Calculated properties

orthorhombic Ho₂Ni₃Si₅ (121) surface (space group Ibam, orthorhombic), non-spin-polarized / r2SCAN / workfunction 3.31 eV
orthorhombic YNi₂CuZn₂ (space group Cmmm, orthorhombic) / r2SCAN / room-temperature resistivity 10.2 micro-ohm cm
monoclinic Cs₄K₃GaAs₂ (space group C2/m, monoclinic), wavelength: 555, thickness: 200 / r2SCAN / a* (redness/greenness) -1 / CIELAB yellow-blue coordinate b* -18 / chroma in the L*a*b* color space 18 / α_sol (flat surface) 65 % / visible light transmittance of a film 200 nm thick 12 % / width of the spectral range with hyperbolic behavior 0.22 eV
rhombohedral WB₆O₁₂ (space group R3̄, rhombohedral), temperature: 300 / Boltzmann equation in the hybrid HSE06 / orientationally averaged κph at T = 300 K from the BTE with HSE06 force constants 1.83 W/m·K / lowest directional lattice thermal conductivity at 300 K from the Boltzmann transport equation with HSE06 1.71 W/m·K / max-to-min anisotropy ratio of the phonon thermal conductivity at 300 K from HSE06 BTE calculations 1.20 / mean ratio of phonon linewidth to phonon frequency at 300 K from the Boltzmann equation with HSE06 force constants 4.92 % / relative weight of the Wigner coherence term in κ_lat at 300 K (BTE with the HSE06 hybrid functional) 24.79 %
hexagonal Th₅Sn₃B (space group P6₃/mcm, hexagonal) / r2SCAN with the coupling to phonons / linear specific heat coefficient at the r2SCAN level 28.46 mJ/(mol K²)
trigonal KGa₅N₅H (0001) surface (space group P3m1, trigonal) / r2SCAN (remark: may be polar) / E_surf 0.64 J m-2
spinel CdAl2S4 (space group Fd-3m) / G₀W₀@r2SCAN, with spin-orbit coupling where it matters, at 300 K / DOS mass of holes mdh from G0W0 quasiparticle bands 5.11 m₀
rhombohedral Ba₂Cu₃ (space group R3̄m, rhombohedral), spin-orbit: if heavy / phonons alone in r2SCAN, at 300 K / electron-phonon resistivity ρe-ph at T = 300 K 28.16 micro-ohm cm / electron mean free path λ at 300 K (r2SCAN, with any SOC correction) 10.0 nm
cubic Cs₄GeTe₄ (space group P4̄3n, cubic) / HSE06 / calculated smallest direct band-gap energy Eg,dir 2.38 eV
tetragonal TaW₂B (116) surface (space group I4₁/amd, tetragonal) / r2SCAN / E_surf 3.64 J m-2
cubic HfIrSn (111) surface (space group F4̄3m, cubic) / r2SCAN / E_surf 1.59 J m-2
tetragonal Y₄GaSe₃ (space group I4/mmm, tetragonal) / r2SCAN / calculated density 5.63 g/cc / energy relative to the most stable decomposition products 8 meV per atom / atomization energy per atom 5.13 eV per atom / D(EF) 0.32 per eV per atom